{"formula": "cubic YNiRhIn", "sg": "F-43m", "xc": "r²SCAN", "R(450 nm) [%]": 52, "R(550 nm) [%]": 46, "R(633 nm) [%]": 50, "R(650 nm) [%]": 50}